{"formula": "PtNi₃Si₄", "sg": "Pm", "xc": "DFT (r2SCAN)", "N(E) within ~0.4 eV of E_F [states/eV per atom]": 0.263}
{"formula": "LuRu₂Si₂", "sg": "I4/mmm", "case": "neutral Ru antisite on the Lu site, 25-atom cell", "xc": "DFT-PBE", "N(E) within ~0.4 eV of E_F [states/eV per atom]": 0.522}
{"formula": "Ti₂CN", "sg": "R3̄m", "case": "neutral C self-interstitial, 28-atom cell", "xc": "DFT-PBE", "N(E) within ~0.4 eV of E_F [states/eV per atom]": 0.319}
{"formula": "Co₃NiSi₈", "sg": "Cmmm", "case": "substitutional Fe impurity at the Co site (site 1 of 2), 1 in 6", "xc": "DFT (LDA)", "N(E) within ~0.4 eV of E_F [states/eV per atom]": 0.324}
{"formula": "TiCrP", "sg": "P6̄2m", "xc": "WC", "N(E) within ~0.4 eV of E_F [states/eV per atom]": 0.611}
{"formula": "WRe3O12", "sg": "Pmm2", "case": "N substituting for O (site 1 of 12), 4.17% N", "xc": "rVV10", "remark": "doubtful", "N(E) within ~0.4 eV of E_F [states/eV per atom]": 0.269}
{"formula": "NiP", "sg": "Pbca", "case": "(010) surface, 10.3 Å film", "xc": "WC", "N(E) within ~0.4 eV of E_F [states/eV per atom]": 0.456}
{"formula": "thiospinel LiTi₂S₄", "case": "neutral S antisite on the Li site, 28-atom cell", "xc": "GFN1-xTB (tight binding)", "remark": "doubtful", "N(E) within ~0.4 eV of E_F [states/eV per atom]": 0.993}
{"formula": "Ga₂AlN₂As", "sg": "P3m1", "xc": "DFT (r2SCAN)", "N(E) within ~0.4 eV of E_F [states/eV per atom]": 0.155}
{"formula": "Hf2Nb2C2PN", "sg": "I4/mmm", "case": "B substituting for N, 1 in 4", "xc": "DFT-PBEsol", "N(E) within ~0.4 eV of E_F [states/eV per atom]": 0.365}
{"formula": "BaPtSi₃", "sg": "I4mm", "case": "substitutional Cs impurity at the Ba site, 1 in 5", "xc": "DFT-PBEsol", "N(E) within ~0.4 eV of E_F [states/eV per atom]": 0.329}
{"formula": "TiNbSi₄", "sg": "Amm2", "case": "neutral Nb antisite on the Ti site, 30-atom cell", "xc": "DFT-PBEsol", "N(E) within ~0.4 eV of E_F [states/eV per atom]": 0.415}